Simulation summary

DFT (r2SCAN) gives CuCrHfSe₄ (No. 74) a volume of 21.7 Å³/atom.
DFT (r2SCAN) gives LiNi₃Si (No. 63) a field gradient Vzz (Li) of -0.03 ×10²¹ V/m², a field gradient Vzz (Si) of 0.78 ×10²¹ V/m² and a field gradient's asymmetry (Si) of 0.41.
DFT (r2SCAN) predicts that LaY₂Pd (No. 123) has a plasma frequency of 3.21 eV, a rms Fermi velocity of 4.37 ×10⁵ m/s, a resistivity times mean free path of 21.4 ×10⁻¹⁶ Ω m², a lowest plasma frequency of 2.35 eV, a highest plasma frequency of 3.56 eV and a resistivity times mean free path along best axis of 17.7 ×10⁻¹⁶ Ω m².
DFT (r2SCAN) gives Y2RuGa8 (P4/mmm) a colour CIELAB (L*) of 84, a colour CIELAB (a*) of -1, a colour CIELAB (b*) of 2 and a colour CIELAB (C*) of 3.
hybrid DFT (HSE06) predicts that C₁₁H₁₀N₂O₃S (No. 2) has a calculated band gap of 2.04 eV.
DFT (r2SCAN) predicts that Sr₄Ca₈Mg (No. 12) has a nearest neighbours (Ca–Mg) of 3.43 Å, a nearest neighbours (Sr–Mg) of 3.71 Å, a nearest neighbours (Ca–Ca) of 3.72 Å and a nearest neighbours (Sr–Ca) of 3.96 Å.
DFT (r2SCAN) gives UNp₃N₄ (No. 139) a sizes of spin moments (with spin-orbit coupling, U) of 0.79 μB and a sizes of spin moments (with spin-orbit coupling, Np) of 2.58 μB.
DFT (r2SCAN) gives Ti₃CrRh₂ (No. 65) a volume of 14.3 Å³/atom.
DFT (r2SCAN) predicts that Ni2CuAl2 (C2/c) has a states at the Fermi level per eV per atom of its element (Ni 3d) of 0.44, a states at the Fermi level per eV per atom of its element (Cu 3d) of 0.096 and a states at the Fermi level per eV per atom of its element (Al 3p) of 0.26.
r²SCAN+rVV10 gives Cs₃MgCd₂Cl₉ (No. 164) a mean Bader basin volume (Cs) of 35.6 Å³, a mean Bader basin volume (Mg) of 5.6 Å³, a mean Bader basin volume (Cd) of 15.4 Å³ and a mean Bader basin volume (Cl) of 29.8 Å³.
DFT (r2SCAN) predicts that Sr4PtAu (P4/mmm) has a bulk modulus of 31 GPa.
DFT (r2SCAN) predicts that LaSc₈ (No. 139) has a volume of 26.4 Å³/atom.
DFT (r2SCAN) gives TaRuRhZn (No. 216) a bulk modulus of 247 GPa.
DFT (r2SCAN) predicts that Li₂SmTmSe₄ (No. 10) has a mean Bader basin volume (Li) of 4.1 Å³, a mean Bader basin volume (Sm) of 18.0 Å³, a mean Bader basin volume (Tm) of 15.1 Å³ and a mean Bader basin volume (Se) of 36.3 Å³.
DFT (r2SCAN) predicts that SnIrS (No. 14) has a hole mass (normal to the bc plane) of 0.20 m_e, a hole mass (along b) of 0.58 m_e and a hole mass (along c) of 1.1 m_e.
hybrid DFT (HSE06) predicts that Y₄SiS₃ (No. 139) has a calculated band gap of 0.00 eV.
r²SCAN+rVV10 gives lithium tetrachloroiodate (No. 14) an electron mass (at 8° from a) of 0.33 m_e, an electron mass (at 8° from the normal to the ab plane) of 2.1 m_e and an electron mass (along b) of 22 m_e.
DFT (r2SCAN) predicts that Li₃BaCrN₃ (No. 148) has a quadrupole coupling size (Ba) of 81.4 MHz, a highest NQR line (Ba) of 40.7 MHz, a field gradient Vzz (Cr) of 2.46 ×10²¹ V/m², a field gradient's asymmetry (Cr) of 0.02, a quadrupole coupling size (Cr) of 8.92 MHz and a highest NQR line (Cr) of 4.46 MHz.
DFT (r2SCAN) gives Ti₂Fe₃ (No. 139) an absorption of a small sphere in water (400 to 700 nm) of 11 μm²/μm³ and an absorption of a small sphere in water (700 to 1350 nm) of 4.9 μm²/μm³.
r²SCAN+rVV10 predicts that CsLaGeSe₄ (No. 4) has a distance to the next valence band of 0.16 eV.
r²SCAN+U+rVV10 gives Cs₂CuBrCl₃ (No. 107) a volume of 30.9 Å³/atom.
DFT (r2SCAN) predicts that La₂YScP₄ (No. 10) has a wavelength (dip in reflectance) of 570 nm and a reflectance (dip in reflectance) of 34 %.
DFT (r2SCAN) predicts that Ni₃VSe₄ (No. 215) has a magnetisation of 0.21 T and a spin polarisation at Fermi level of -64 %.
DFT (r2SCAN) gives Sc₅Ru₂ (No. 15) a field gradient Vzz (Ru) of 6.37 ×10²¹ V/m², a field gradient's asymmetry (Ru) of 0.25, a quadrupole coupling size (Ru) of 70.8 MHz and a highest NQR line (Ru) of 21.0 MHz.